* HgBeS2 (Pna21), Eu on Hg's site: r2SCAN with HSE06 band edges number of unpaired electrons per defect of charge +1 6, number of unpaired electrons per defect of charge 0 7
* Mg2N3Nb (C2/c, no. 15), S-on-N substitution (SN), atomic position 4e: 0, 0.1, 0.25: r2SCAN with HSE06 band edges (remark: further charges may be stable) number of unpaired electrons per defect of charge +1 0.00, number of unpaired electrons per defect of charge 0 1
* Bi2La4O9 (P1, no. 1), Mg-on-La substitution (MgLa), site 1a: 0 0 0: r2SCAN with HSE06 band edges (remark: further charges may be stable) number of unpaired electrons per defect of charge 0 1, number of unpaired electrons per defect of charge -1 0.00
* Cu2S3SiTeZn (Cm, no. 8), Zn-site vacancy (VZn): r2SCAN with HSE06 band edges number of unpaired electrons per defect of charge 0 0.00, number of unpaired electrons per defect of charge -1 1, number of unpaired electrons per defect of charge -2 0.00
* Pb6B10O21 (P-1), Bi on Pb's site, site 2i at 0.24 0.26 0.06: r2SCAN with HSE06 band edges (remark: further charges may be stable) number of unpaired electrons per defect of charge +1 0.00, number of unpaired electrons per defect of charge 0 1, number of unpaired electrons per defect of charge -1 0.00
* BiInS3 (P2_1/m, no. 11), S on the In site (SIn): r2SCAN+rVV10 with HSE06 band edges number of unpaired electrons per defect of charge +1 0.00, number of unpaired electrons per defect of charge 0 1, number of unpaired electrons per defect of charge -1 0.00
* AgGaS4Si (I-4, no. 82), Ga on the Si site (GaSi): r2SCAN with HSE06 band edges (remark: further charges may be stable) number of unpaired electrons per defect of charge 0 1, number of unpaired electrons per defect of charge -1 0.00
* CaFe2O4-type Al2MgO4, Be-on-Al substitution (BeAl), 4c position, (x, y, z) = (0.09, 0.25, 0.9): r2SCAN with HSE06 band edges (remark: further charges may be stable) number of unpaired electrons per defect of charge 0 1, number of unpaired electrons per defect of charge -1 0.00
* C6H7BrO3 (P2_12_12_1, no. 19), Br-site vacancy (VBr): r2SCAN+rVV10 with HSE06 band edges number of unpaired electrons per defect of charge +1 0.00, number of unpaired electrons per defect of charge 0 1, number of unpaired electrons per defect of charge -1 0.00
* MoN3Sr (P1, no. 1), O-on-N substitution (ON), site 1a: 0.06 0.11 0.42: r2SCAN with HSE06 band edges (remark: further charges may be stable) number of unpaired electrons per defect of charge +1 0.00, number of unpaired electrons per defect of charge 0 1
* Cu2GaAlO4 (P-3m1), interstitial H: r2SCAN with HSE06 band edges number of unpaired electrons per defect of charge +1 0.00, number of unpaired electrons per defect of charge 0 1, number of unpaired electrons per defect of charge -1 0.00
* Hf3N2O3 (Cmcm, no. 63), Cl-on-O substitution (ClO), 8f site at (0, 0.04, 0.12): r2SCAN with HSE06 band edges number of unpaired electrons per defect of charge +1 0.00, number of unpaired electrons per defect of charge 0 1, number of unpaired electrons per defect of charge -1 0.00
* Hf(HPO4)2·H2O (P2_1/c, no. 14), H-site vacancy (VH), atomic position 4e: 0.33, 0.77, 0.33: r2SCAN+rVV10 with HSE06 band edges (remark: further charges may be stable) number of unpaired electrons per defect of charge 0 1, number of unpaired electrons per defect of charge -1 0.00
* cinnabar-type HgSe (P3_221, no. 154), Hg-site vacancy (VHg): r2SCAN+rVV10 with HSE06 band edges number of unpaired electrons per defect of charge +2 0.00, number of unpaired electrons per defect of charge 0 0.00, number of unpaired electrons per defect of charge -1 1, number of unpaired electrons per defect of charge -2 0.00
* La2O4SeSi (Pbcm, no. 57), Mg-on-La substitution (MgLa), Wyckoff 4d, x = 0.38, y = 0.54, z = 0.25: r2SCAN with HSE06 band edges (remark: further charges may be stable) number of unpaired electrons per defect of charge +1 0.00, number of unpaired electrons per defect of charge 0 1, number of unpaired electrons per defect of charge -1 0.00
* CaHNaO4Si (P2_1, no. 4), H-site vacancy (VH): r2SCAN with HSE06 band edges number of unpaired electrons per defect of charge +1 0.00, number of unpaired electrons per defect of charge 0 1, number of unpaired electrons per defect of charge -1 0.00